Simulation summary

r2SCAN predicts that alpha-zirconium disulfate (300 K) has a median phonon mean free path for heat conduction of 3.1 nm and a median phonon lifetime (heat-carrying modes) of 1.5 ps.
r2SCAN gives Ti2O(PO4)2 (P-1, No. 2) (300 K) a median phonon mean free path for heat conduction of 15 nm and a median phonon lifetime (heat-carrying modes) of 4.9 ps.
r2SCAN+U predicts that CrVMoO7 (P-1, No. 2) (600 K) has a median phonon mean free path for heat conduction of 2.7 nm and a median phonon lifetime (heat-carrying modes) of 1.3 ps.
r2SCAN predicts that Sr2AlNbO6 (strontium aluminum niobate) (Fm-3m, No. 225) (600 K) has a median phonon mean free path for heat conduction of 2.0 nm, a median v_g of heat-carrying phonons of 3.6 km/s and a median phonon lifetime (heat-carrying modes) of 0.52 ps.
r2SCAN predicts that RbHB2P2O9 (P21/c, No. 14) (300 K) has a median phonon mean free path for heat conduction of 2.2 nm and a median phonon lifetime (heat-carrying modes) of 1.4 ps.
r2SCAN predicts that Na2SrMg(PO4)2 (C2/c, No. 15) (300 K) has a median phonon mean free path for heat conduction of 4.4 nm and a median phonon lifetime (heat-carrying modes) of 1.8 ps.
r2SCAN+rVV10 gives PdSO3 (palladium(II) sulfite) (P21/m, No. 11) (300 K) a median phonon mean free path for heat conduction of 32 nm and a median phonon lifetime (heat-carrying modes) of 8.1 ps.
r2SCAN+U predicts that NaV(SO4)2 (C2/m) (at 300 K) has a median phonon mean free path for heat conduction of 3.7 nm and a median phonon lifetime (heat-carrying modes) of 1.3 ps.
r2SCAN gives LaTa3O9 (Pnma, No. 62) (300 K) a median phonon mean free path for heat conduction of 5.7 nm and a median phonon lifetime (heat-carrying modes) of 1.7 ps.
r2SCAN gives BaPd(PO4)2 (C2/m, No. 12) (300 K) a median phonon mean free path for heat conduction of 4.8 nm and a median phonon lifetime (heat-carrying modes) of 2.1 ps.
r2SCAN predicts that Ba2YBiO6 (R-3, No. 148) (300 K) has a median phonon mean free path for heat conduction of 1.8 nm and a median phonon lifetime (heat-carrying modes) of 1.0 ps.
r2SCAN predicts that Rb2MnH5 (P4/mmm, No. 123) (300 K) has a median phonon mean free path for heat conduction of 15 nm and a median phonon lifetime (heat-carrying modes) of 12 ps.
r2SCAN+U predicts that Fe2SiO4 (iron(II) orthosilicate) (R-3, No. 148) (600 K) has a median phonon mean free path for heat conduction of 11 nm, a median v_g of heat-carrying phonons of 3.7 km/s and a median phonon lifetime (heat-carrying modes) of 2.7 ps.
r2SCAN gives Ca10(PO4)6Se (P-3) (at 300 K) a median phonon mean free path for heat conduction of 5.4 nm and a median phonon lifetime (heat-carrying modes) of 1.7 ps.
r2SCAN gives SrPO3F (strontium monofluorophosphate) (P21/c, No. 14) (600 K) a median phonon mean free path for heat conduction of 4.3 nm and a median phonon lifetime (heat-carrying modes) of 1.7 ps.
r2SCAN gives NiPt(CN)6 (nickel(II) hexacyanoplatinate(IV)) (Fm-3m, No. 225) (300 K) a median phonon mean free path for heat conduction of 34 nm and a median phonon lifetime (heat-carrying modes) of 8.7 ps.
r2SCAN predicts that K2B12H12 (Fm-3) (at 300 K) has a median phonon mean free path for heat conduction of 5.5 nm and a median phonon lifetime (heat-carrying modes) of 2.0 ps.
r2SCAN gives LuNbO4 (C2/m) (at 300 K) a median phonon mean free path for heat conduction of 11 nm, a median v_g of heat-carrying phonons of 2.8 km/s and a median phonon lifetime (heat-carrying modes) of 3.4 ps.
r2SCAN gives Ga2Al2As2O9 (Pbam, No. 55) (600 K) a median phonon mean free path for heat conduction of 36 nm and a median phonon lifetime (heat-carrying modes) of 9.4 ps.
r2SCAN+U gives quadruple perovskite SmCu3Fe4O12 (600 K) a median phonon mean free path for heat conduction of 29 nm, a median v_g of heat-carrying phonons of 3.7 km/s and a median phonon lifetime (heat-carrying modes) of 7.1 ps.
r2SCAN+rVV10 gives dehydroxylated pyrophyllite (Al2Si4O11) (300 K) a median phonon mean free path for heat conduction of 11 nm and a median phonon lifetime (heat-carrying modes) of 2.3 ps.
r2SCAN gives La3AuO6 (P2/m, No. 10) (300 K) a median phonon mean free path for heat conduction of 6.2 nm, a median v_g of heat-carrying phonons of 2.5 km/s and a median phonon lifetime (heat-carrying modes) of 2.7 ps.